Relaxed structures from a DFT study of interstitial H in amorphous In-Si oxide (In:Si = 5:1)

They can include metastable forms and reference structures, such as a clean host or a free molecule. Learned potentials proposed many of the starting structures, and made any amorphous part.

A periodic cell (HIn50O95Si10, charge -1), relaxed in r2SCAN:
156
Lattice="12.6234 0 0 0 12.6234 0 0 0 12.6234" pbc="T T T"
Si 11.358 4.91 0.188
O 10.27 6.083 0.192
O 11.952 8.088 0.172
O 8.264 7.827 0.276
H 9.084 3.46 0.623
O 3.11 4.803 0.809
O 3.748 10.652 0.927
Si 5.344 10.887 0.883
In 3.502 6.852 0.99
O 5.931 3.628 1.086
O 3.681 1.54 1.156
O 6.319 9.651 1.324
O 10.761 10.176 1.318
O 5.804 6.378 1.416
In 8.527 9.699 1.384
O 10.956 1.109 1.545
O 7.789 0.799 1.618
O 11.571 4.277 1.646
In 12.174 11.938 1.625
O 0.938 10.28 1.668
In 9.01 6.552 1.807
In 8.059 2.79 1.85
O 5.486 12.08 2.007
Si 6.143 4.942 2.062
In 12.346 8.596 2.168
In 3.714 3.258 2.327
O 7.734 4.933 2.409
In 3.514 12.565 2.532
In 0.605 5.007 2.631
O 1.286 6.966 2.665
O 3.943 7.837 2.741
O 1.444 0.238 2.811
O 10.91 7.077 2.881
O 1.786 3.436 3.027
O 8.173 8.087 3.022
In 5.969 8.277 3.003
O 8.709 10.971 3.048
O 5.197 4.495 3.312
In 7.075 12.15 3.312
In 10.689 1.498 3.483
O 9.217 3.035 3.731
O 11.726 12.128 3.655
O 3.244 10.914 3.831
O 3.697 1.593 3.976
O 5.891 10.205 4.004
O 12.232 9.549 4.058
In 1.089 11.213 4.233
Si 10.967 6.372 4.348
In 2.722 7.37 4.306
In 1.546 1.855 4.397
O 12.094 5.221 4.447
O 9.45 5.652 4.393
In 10.283 10.826 4.421
O 6.35 6.885 4.611
O 6.753 1.024 4.667
Si 4.484 10.421 4.793
O 12.046 2.251 4.861
Si 9.041 4.113 4.944
O 9.737 0.398 5.013
In 8.212 7.581 5.161
O 3.527 5.638 5.28
In 5.713 5.1 5.387
O 4.111 8.938 5.396
O 7.573 4.112 5.603
O 10.995 7.397 5.591
O 9.062 9.511 5.604
O 1.03 0.245 5.727
In 4.9 1.369 5.72
O 1.714 3.576 5.81
O 4.671 11.66 5.843
O 1.609 7.576 5.979
In 12.602 8.889 6.033
O 4.48 3.486 6.098
O 1.649 10.235 6.111
In 12.204 3.946 6.221
Si 3.072 4.356 6.202
In 11.604 0.607 6.304
In 8.166 0.705 6.299
O 9.979 3.894 6.274
O 11.411 11.014 6.264
O 7.4 11.388 6.592
O 6.882 8.839 6.766
Si 8.057 9.947 6.818
O 8.649 6.737 7.051
O 3.396 1.034 7.197
In 3.12 8.759 7.198
In 2.152 11.936 7.291
O 6.427 1.114 7.359
O 12.253 5.579 7.529
O 12.268 2.32 7.628
O 9.942 0.354 7.668
O 6.365 5.423 7.688
In 8.414 4.654 7.844
O 2.915 4.812 7.765
In 10.646 6.912 7.809
In 5.554 11.605 7.784
O 11.742 8.721 8.009
O 8.861 9.939 8.236
O 3.606 10.647 8.183
In 10.835 10.705 8.224
In 6.696 7.478 8.28
O 4.605 7.364 8.586
O 0.565 11.136 8.6
O 2.008 7.816 8.674
In 1.211 5.779 8.799
In 4.654 5.137 8.95
In 3.51 1.804 9.128
Si 0.264 2.334 9.132
O 8.447 2.935 9.127
O 1.48 1.209 9.249
O 5.135 3.112 9.304
O 9.693 5.75 9.27
In 6.673 1.609 9.385
O 6.052 10.269 9.369
O 4.91 0.267 9.511
In 0.705 9.149 9.5
In 9.804 0.774 9.681
O 0.796 3.766 9.654
O 7.88 12.527 9.998
O 11.799 1.58 10.108
O 10.851 11.551 10.144
O 7.339 7.846 10.216
O 2.659 5.685 10.329
In 7.936 10.038 10.254
O 0.092 7.221 10.383
In 3.507 7.637 10.403
In 0.424 12.174 10.411
O 9.875 8.835 10.491
In 4.339 11.099 10.457
O 2.877 9.591 10.64
O 5.26 5.354 10.96
In 9.267 6.916 11.013
O 3.307 2.622 11.177
In 8.737 3.49 11.212
O 0.253 10.156 11.276
O 2.503 12.075 11.34
O 6.874 2.179 11.469
O 9.514 1.487 11.634
In 1.931 4.242 11.639
O 7.952 5.337 11.611
In 5.209 3.419 11.676
O 10.898 3.864 11.672
In 10.833 10.014 11.845
In 6.442 6.844 11.948
Si 0.38 7.208 11.973
O 4.626 7.85 12.128
O 5.817 11.499 12.069
In 7.732 0.21 12.177
O 8.636 10.825 12.153
O 0.136 0.153 12.407
In 2.193 1.198 12.422
In 11.527 1.94 12.355
O 0.232 5.601 12.422
O 1.885 7.701 12.392
In 2.035 10.095 12.516
O 0.85 2.765 12.57

A periodic cell (HIn50O95Si10, charge -1), relaxed in HSE06:
156
Lattice="12.6234 0 0 0 12.6234 0 0 0 12.6234" pbc="T T T"
Si 11.369 4.929 0.183
O 10.276 6.097 0.194
O 11.979 8.092 0.191
O 8.257 7.826 0.277
H 9.119 3.459 0.622
O 3.104 4.805 0.815
O 3.738 10.631 0.929
Si 5.321 10.899 0.9
In 3.557 6.835 0.951
O 5.956 3.604 1.061
O 3.627 1.546 1.196
O 6.311 9.675 1.336
O 10.736 10.192 1.282
O 5.808 6.345 1.374
In 8.511 9.708 1.364
O 7.766 0.807 1.589
O 10.971 1.136 1.561
O 11.599 4.304 1.637
O 0.906 10.293 1.649
In 12.143 11.935 1.619
In 8.084 2.786 1.828
In 9 6.564 1.801
Si 6.151 4.918 2.026
O 5.448 12.087 2.029
In 12.355 8.598 2.184
In 3.679 3.273 2.33
O 7.737 4.93 2.382
In 3.494 12.588 2.578
In 0.595 5.02 2.662
O 1.242 6.976 2.725
O 3.957 7.786 2.726
O 1.434 0.245 2.864
O 10.895 7.089 2.886
O 8.148 8.08 3.022
In 5.961 8.289 3.011
O 8.693 10.966 3.042
O 1.774 3.454 3.06
O 5.197 4.479 3.272
In 7.071 12.16 3.28
In 10.701 1.503 3.498
O 11.698 12.124 3.641
O 9.226 3.039 3.721
O 3.226 10.93 3.852
O 3.683 1.603 4.008
O 5.87 10.202 3.997
O 12.223 9.571 4.059
Si 10.956 6.374 4.344
In 2.729 7.356 4.291
In 1.059 11.24 4.254
In 1.541 1.865 4.427
O 9.441 5.66 4.386
In 10.258 10.847 4.432
O 12.067 5.212 4.455
O 6.334 6.888 4.618
O 6.744 0.976 4.681
Si 4.474 10.427 4.793
O 12.041 2.253 4.883
Si 9.036 4.12 4.931
O 9.73 0.407 5.018
In 8.192 7.58 5.159
In 5.71 5.083 5.339
O 3.523 5.625 5.26
O 4.096 8.945 5.387
O 7.563 4.117 5.563
O 11.01 7.395 5.586
O 9.048 9.511 5.603
In 4.897 1.357 5.735
O 1.004 0.256 5.754
O 1.715 3.583 5.833
O 4.679 11.65 5.854
O 1.617 7.606 5.95
In 12.597 8.883 6.011
O 4.485 3.49 6.089
O 1.617 10.253 6.116
In 12.199 3.952 6.236
Si 3.08 4.36 6.204
In 11.584 0.623 6.325
In 8.153 0.666 6.302
O 9.964 3.912 6.267
O 11.383 11.036 6.273
O 7.396 11.365 6.638
O 6.899 8.816 6.793
Si 8.065 9.929 6.838
O 8.674 6.732 7.026
O 3.394 1.018 7.207
In 3.075 8.796 7.159
In 2.141 11.939 7.298
O 6.424 1.097 7.356
O 12.278 5.586 7.536
O 12.266 2.332 7.641
O 9.925 0.392 7.67
O 6.403 5.406 7.7
In 8.439 4.668 7.841
O 2.941 4.832 7.762
In 10.665 6.913 7.786
In 5.543 11.587 7.799
O 11.762 8.72 7.994
O 8.882 9.926 8.245
O 3.594 10.638 8.168
In 10.851 10.685 8.225
In 6.705 7.444 8.28
O 4.637 7.315 8.614
O 0.58 11.137 8.618
O 2.031 7.831 8.659
In 1.238 5.781 8.801
In 4.688 5.116 8.943
In 3.511 1.777 9.138
Si 0.269 2.338 9.141
O 8.431 2.969 9.123
O 9.712 5.781 9.25
O 1.483 1.216 9.258
O 5.119 3.085 9.288
In 6.681 1.617 9.364
O 6.055 10.285 9.4
O 4.908 0.251 9.51
In 0.731 9.155 9.498
In 9.815 0.752 9.689
O 0.808 3.768 9.65
O 7.884 12.56 9.993
O 11.805 1.576 10.109
O 10.861 11.537 10.128
O 7.355 7.827 10.202
O 2.653 5.701 10.345
In 7.938 9.999 10.256
O 0.137 7.259 10.397
In 3.524 7.645 10.374
In 0.425 12.175 10.423
O 9.873 8.825 10.514
In 4.346 11.104 10.485
O 2.899 9.591 10.66
O 5.283 5.306 10.948
In 9.283 6.905 11.007
O 3.321 2.617 11.189
In 8.741 3.479 11.196
O 0.26 10.156 11.268
O 2.495 12.081 11.35
O 6.882 2.176 11.445
O 9.524 1.492 11.625
In 1.942 4.242 11.638
O 7.982 5.33 11.591
In 5.22 3.392 11.668
O 10.897 3.869 11.688
In 10.851 9.994 11.838
In 6.46 6.806 11.917
Si 0.409 7.222 11.987
O 4.654 7.809 12.084
O 8.604 10.822 12.13
O 5.789 11.527 12.094
In 7.725 0.209 12.153
O 0.123 0.157 12.412
In 2.193 1.201 12.418
In 11.531 1.949 12.361
O 0.236 5.612 12.399
O 1.903 7.709 12.437
O 0.857 2.76 12.54
In 2.029 10.091 12.523

A periodic cell (HIn50O95Si10, charge -1), relaxed in r2SCAN:
156
Lattice="12.6234 0 0 0 12.6234 0 0 0 12.6234" pbc="T T T"
O 8.206 7.92 0.091
O 11.871 8.161 0.052
Si 11.284 4.98 0.239
O 10.247 6.196 0.218
O 5.218 3.968 0.81
O 3.816 10.736 0.949
O 2.569 4.9 0.996
In 3.132 6.918 1.072
Si 5.418 10.943 1.066
O 3.637 1.474 1.198
O 10.81 10.214 1.302
O 6.346 9.639 1.374
In 8.581 9.66 1.371
O 6.308 6.337 1.546
In 8.63 6.349 1.498
O 11.061 1.085 1.562
O 0.985 10.264 1.597
In 12.237 11.935 1.625
O 11.614 4.348 1.666
O 7.833 0.838 1.92
O 7.708 4.254 1.95
Si 6.152 4.754 1.869
In 12.313 8.656 2.088
In 3.643 3.273 2.229
O 5.54 12.033 2.288
In 0.772 4.987 2.471
O 1.398 7.031 2.578
In 3.521 12.53 2.607
O 11.098 7.12 2.782
O 4.065 7.593 2.772
O 1.456 0.193 2.862
O 8.264 7.948 2.863
In 6.045 8.153 2.966
In 7.53 2.458 3.128
O 1.828 3.392 3.138
O 8.723 10.848 3.092
O 5.38 4.246 3.236
In 10.806 1.478 3.482
In 7.082 11.889 3.705
O 11.742 12.093 3.651
O 9.486 3.053 3.812
O 3.235 10.806 3.844
O 12.279 9.534 4.04
O 5.895 10.022 4.049
O 3.717 1.49 4.086
O 9.538 5.676 4.148
Si 11.098 6.368 4.182
In 2.736 7.346 4.322
In 1.072 11.181 4.272
O 12.225 5.226 4.365
In 1.602 1.811 4.477
In 10.265 10.873 4.472
O 6.763 1.181 4.639
O 6.46 6.943 4.702
Si 4.474 10.302 4.795
O 12.111 2.267 4.911
Si 9.148 4.224 4.872
O 9.801 0.48 5.047
O 7.557 4.092 4.99
In 8.443 7.499 4.982
O 3.583 5.556 5.173
In 5.758 5.098 5.296
O 4.074 8.83 5.397
O 10.977 7.323 5.498
O 9.063 9.383 5.616
O 1.022 0.201 5.77
In 4.882 1.28 5.839
O 4.754 11.56 5.811
O 1.767 3.533 5.876
O 7.708 11.514 5.929
O 1.603 7.489 6.008
In 12.575 8.826 5.99
O 4.54 3.462 6.131
O 1.623 10.153 6.119
In 12.271 4.005 6.173
Si 3.129 4.33 6.178
In 11.617 0.641 6.339
O 9.943 4.254 6.297
O 11.405 11.022 6.251
In 8.265 0.885 6.435
Si 8.044 10.112 6.663
H 8.159 2.618 6.95
O 8.572 6.935 7.016
O 6.649 9.339 6.982
O 3.332 0.966 7.247
In 3.107 8.676 7.211
In 2.128 11.843 7.3
O 6.345 0.685 7.45
O 6.479 5.349 7.522
O 12.269 5.614 7.509
O 12.205 2.409 7.644
O 2.954 4.895 7.708
In 10.584 6.857 7.71
O 10.031 0.35 7.778
In 5.505 11.322 7.821
O 11.627 8.721 7.924
In 8.431 4.462 7.957
In 6.755 7.532 8.104
O 8.75 10.291 8.131
O 3.569 10.545 8.144
In 10.781 10.802 8.208
O 4.645 7.355 8.493
O 0.518 11.135 8.576
In 4.753 5.126 8.763
In 1.231 5.803 8.784
O 2.01 7.862 8.771
In 3.427 1.757 9.16
Si 0.168 2.403 9.159
O 5.12 3.045 9.208
O 9.607 5.749 9.231
O 1.364 1.254 9.3
In 6.623 1.451 9.446
O 8.428 2.862 9.376
In 0.527 9.115 9.399
O 6.039 10.342 9.601
O 4.822 0.296 9.662
O 0.736 3.831 9.663
In 9.762 0.839 9.795
O 7.329 7.807 10.101
O 7.905 12.521 10.144
O 11.684 1.727 10.16
O 10.873 11.609 10.181
O 2.67 5.678 10.333
O 12.569 7.204 10.266
In 7.985 10.162 10.265
In 3.545 7.625 10.399
O 9.847 8.943 10.398
In 0.429 12.172 10.397
O 5.453 5.36 10.689
O 3.19 9.607 10.801
In 4.471 11.22 10.751
In 9.229 6.992 10.944
O 3.221 2.667 11.158
O 0.303 10.139 11.195
In 5.159 3.443 11.43
In 8.591 3.456 11.421
O 2.498 12.095 11.361
O 6.798 2.174 11.564
In 1.82 4.277 11.613
O 9.456 1.513 11.822
O 10.697 3.871 11.85
In 10.846 10.072 11.821
O 7.978 5.365 11.894
In 6.404 6.865 11.859
Si 0.258 7.245 11.852
O 1.772 7.733 12.238
O 8.689 10.877 12.22
O 0.106 5.643 12.306
O 4.516 7.544 12.258
O 5.93 11.677 12.319
O 0.136 0.163 12.375
In 2.158 1.213 12.442
In 11.509 1.969 12.398
In 7.78 0.292 12.46
In 2.078 10.133 12.468
O 0.815 2.785 12.598

A periodic cell (HIn50O95Si10, charge -1), relaxed in HSE06:
156
Lattice="12.6234 0 0 0 12.6234 0 0 0 12.6234" pbc="T T T"
O 8.168 7.922 0.071
O 11.866 8.165 0.062
O 10.227 6.204 0.242
Si 11.279 5.001 0.256
O 5.211 3.938 0.795
O 2.559 4.899 0.985
O 3.806 10.737 0.956
In 3.127 6.909 1.068
Si 5.401 10.954 1.077
O 3.577 1.472 1.23
O 10.791 10.224 1.277
O 6.338 9.657 1.383
In 8.562 9.667 1.352
O 6.307 6.303 1.525
In 8.569 6.345 1.45
O 11.098 1.121 1.578
O 0.955 10.276 1.555
In 12.229 11.943 1.621
O 11.64 4.375 1.674
O 7.822 0.824 1.881
Si 6.131 4.726 1.863
O 7.675 4.213 1.96
In 12.297 8.682 2.088
In 3.609 3.301 2.181
O 5.517 12.037 2.302
In 0.773 4.994 2.507
O 1.429 7.003 2.601
In 3.507 12.536 2.639
O 11.143 7.133 2.821
O 4.073 7.584 2.758
O 8.249 7.926 2.838
O 1.447 0.187 2.902
In 6.042 8.148 2.954
In 7.576 2.416 3.111
O 8.705 10.837 3.091
O 1.839 3.402 3.158
O 5.32 4.27 3.216
In 10.845 1.496 3.496
O 11.719 12.085 3.633
In 7.06 11.864 3.701
O 9.498 3.056 3.82
O 3.225 10.808 3.862
O 12.322 9.545 4.034
O 5.881 10.009 4.04
O 3.702 1.449 4.14
O 9.55 5.684 4.18
Si 11.11 6.369 4.206
In 2.757 7.334 4.317
In 1.054 11.201 4.295
O 12.219 5.214 4.392
In 1.617 1.818 4.498
In 10.23 10.918 4.483
O 6.774 1.159 4.617
O 6.458 6.933 4.686
Si 4.468 10.298 4.794
O 12.13 2.274 4.929
Si 9.143 4.224 4.879
O 9.822 0.501 5.049
O 7.553 4.092 4.97
In 8.429 7.493 4.966
O 3.597 5.565 5.203
In 5.755 5.085 5.261
O 4.071 8.829 5.399
O 11.007 7.325 5.518
O 9.059 9.369 5.595
O 1.012 0.21 5.791
O 4.777 11.543 5.81
In 4.884 1.264 5.857
O 1.779 3.545 5.892
O 7.751 11.505 5.921
O 1.616 7.513 5.987
In 12.583 8.827 5.973
O 4.548 3.461 6.132
O 1.61 10.166 6.133
In 12.286 4.009 6.195
Si 3.143 4.334 6.196
O 11.393 11.034 6.237
O 9.917 4.245 6.314
In 11.62 0.655 6.351
In 8.268 0.874 6.425
Si 8.066 10.102 6.661
H 8.163 2.58 6.929
O 8.58 6.957 7.003
O 6.668 9.347 6.997
In 3.087 8.686 7.195
O 3.34 0.94 7.272
In 2.127 11.839 7.306
O 6.338 0.651 7.446
O 6.508 5.347 7.521
O 12.276 5.618 7.524
O 12.219 2.413 7.652
O 2.973 4.893 7.727
In 10.592 6.876 7.698
O 10.049 0.349 7.783
In 5.505 11.295 7.816
O 11.639 8.733 7.913
In 8.448 4.491 7.968
In 6.761 7.528 8.094
O 8.779 10.281 8.122
O 3.574 10.536 8.127
In 10.797 10.815 8.193
O 4.66 7.335 8.505
O 0.53 11.141 8.586
In 4.789 5.108 8.742
In 1.237 5.806 8.793
O 2.016 7.875 8.765
In 3.428 1.737 9.176
Si 0.169 2.407 9.17
O 5.111 3.024 9.197
O 9.615 5.79 9.221
O 1.36 1.261 9.327
In 6.624 1.447 9.426
O 8.414 2.892 9.357
In 0.526 9.116 9.388
O 6.061 10.368 9.606
O 4.826 0.302 9.694
O 0.739 3.835 9.662
In 9.777 0.827 9.794
O 7.319 7.781 10.084
O 7.918 12.539 10.13
O 11.672 1.747 10.159
O 10.883 11.599 10.17
O 12.585 7.233 10.275
In 7.998 10.178 10.258
O 2.628 5.706 10.359
In 3.545 7.626 10.383
O 9.824 8.948 10.423
In 0.433 12.163 10.405
O 5.45 5.321 10.671
O 3.233 9.603 10.83
In 4.488 11.223 10.763
In 9.209 7.001 10.94
O 3.224 2.671 11.163
O 0.308 10.131 11.181
In 5.162 3.421 11.416
In 8.595 3.451 11.401
O 2.492 12.094 11.364
O 6.809 2.178 11.539
In 1.81 4.278 11.611
O 9.46 1.516 11.806
In 6.389 6.838 11.82
In 10.856 10.066 11.813
O 10.68 3.877 11.892
O 7.981 5.359 11.881
Si 0.261 7.26 11.861
O 4.506 7.485 12.236
O 8.671 10.883 12.209
O 0.087 5.657 12.294
O 1.764 7.751 12.272
O 5.916 11.689 12.334
O 0.123 0.165 12.369
In 7.779 0.296 12.44
In 2.155 1.212 12.427
In 11.507 1.977 12.397
In 2.081 10.137 12.46
O 0.816 2.775 12.567
